amorphous InGaZnO4 quenched at 270 K/ps, In atom (bonded to 6 O; 3.98 Å from the defect) at an O vacancy (charge +2; the missing O was bonded to 2 In and 2 Zn; nearest metals In at 2.2 Å, In at 2.4 Å, Zn at 2.7 Å, Zn at 2.9 Å and Zn at 3.1 Å) by r2SCAN (remark: not checked against measurements; a learned potential made the glass; without the cell's charged background, about 0.2 eV higher per unit of positive charge; with the core hole its sign may differ) -> In 1s XPS binding energy shift (initial-state approximation) referenced to the mean of all In sites in the defect-free film 0.30 eV, initial-state ΔBE(In 1s) vs. the same atom without the defect -0.21 eV
In2O3 in the amorphous phase, In atom (neighbours O at 2.11, 2.15, 2.17, 2.21 and 2.25 Å; H at 1.93 Å; nearest metal In at 3.23 Å; 1.93 Å from the defect) at an O vacancy holding two H (charge +2; as one H on metal and a hydroxyl; the missing O was bonded to 4 In; nearest metals In at 1.9 Å, In at 2.2 Å, In at 2.3 Å, In at 2.5 Å and In at 3.7 Å) by r2SCAN (remark: not checked against measurements; a learned potential made the glass; without the cell's charged background, about 0.2 eV higher per unit of positive charge; with the core hole its sign may differ) -> In 1s XPS binding energy shift (initial-state approximation) referenced to the mean of all In sites in the defect-free film 0.20 eV, initial-state ΔBE(In 1s) vs. the same atom without the defect 0.40 eV